When Fm-3m NaCl(100) on P21/c La2SiO5(10-1) is calculated with r2SCAN+rVV10 with HSE06 band edges, the valence offset (film less substrate) is -0.713 eV and the conduction offset (film less substrate) is -0.269 eV.
When Cu(111) on Li3Sb(110), lattice match 2 is calculated with r2SCAN+rVV10, the shortest distance across is 2.44 Å and the interface dipole is 1.21 eV.
We ran r2SCAN+rVV10 with HSE06 band edges on the AgCl(100)/Sr3Ti2O7(001) interface and found that its valence offset (film less substrate) is 0.559 eV and its conduction offset (film less substrate) is -0.534 eV.
When the Ar(110)/MgPdF6(01-12) interface, lattice match 2 is calculated with r2SCAN+rVV10 with HSE06 band edges, the valence offset (film less substrate) is -0.184 eV and the conduction offset (film less substrate) is 5.99 eV.
We ran r2SCAN+rVV10 on Al(111) on BaPdS2(110), lattice match 2 and found that its shortest distance across is 2.38 Å and its interface dipole is 0.961 eV.
When ε-GaSe(0001) on SiO2(101) (P4_12_12) is calculated with r2SCAN+rVV10, the shortest distance across is 2.50 Å and the interface dipole is -2.61 eV.
We ran r2SCAN+rVV10 with HSE06 band edges on the ferroelectric orthorhombic HfO2(100)/Zr3GeO8(001) interface and found that its valence offset (film less substrate) is 0.218 eV and its conduction offset (film less substrate) is 0.544 eV.
When MgVO2 (I4_1/amd) (partner: Au(111)) is calculated with a learned potential, on a structure that it relaxed and DFT didn't, the work of adhesion to Au(111) by a learned potential, on a structure that it relaxed and DFT didn't is 1.51 J/m².
We ran r²SCAN on the a-SiO2/a-HfO2 heterostructure with a ternary oxide interlayer of 50 cation% Ba and 50 cation% Sc (remark: a learned potential made the glass) and found that its threshold shift is -0.880 V, its added thickness is 2.60 Å and its energy per cation from its crystalline oxide is -0.772 eV.
When R-3m PdCoO2(01-15) on P63mc MoN(10-11), fit 3 is calculated with r2SCAN+rVV10, the work of separation is 3.64 J/m², the shortest distance across is 1.98 Å and the contact potential is 1.95 eV.
We ran r²SCAN on a (20-21)-oriented TaNiB surface (P-62m) (NM calculation) and found that its surface energy is 3.10 J/m2.
We ran r2SCAN+rVV10 on Ru(0001) on Li2Te(111) and found that its shortest distance across is 2.68 Å and its interface dipole is 2.91 eV.
We ran r2SCAN+rVV10 with HSE06 band edges on the ZnO(11-20)/CdCN2(11-20) interface and found that its valence offset (film less substrate) is -0.139 eV and its conduction offset (film less substrate) is -1.21 eV.
When Mo(110) on LiNbO3(11−20) (lithium niobate structure) is calculated with r2SCAN+rVV10 (remark: this method failed a lab check: a work of adhesion's change between two substrates), the work of separation is 2.19 J/m², the work of adhesion (at most twice the metal's surface energy) is 2.19 J/m² and the contact angle is 111 degrees.
When hexagonal Co(0001) on rhombohedral Ga2O3(0001) is calculated with r2SCAN+rVV10 (remark: this method failed a lab check: work of separation), the work of separation is 1.40 J/m².
When HgIn(10-14) on an AlGaN2(110) [wurtzite (10-10)] substrate, lattice match 2 is calculated with r2SCAN+rVV10 with HSE06 band edges (remark: this method failed a lab check: a barrier's change between two metals on one substrate), the electron barrier is 2.04 eV and the hole barrier is 2.35 eV.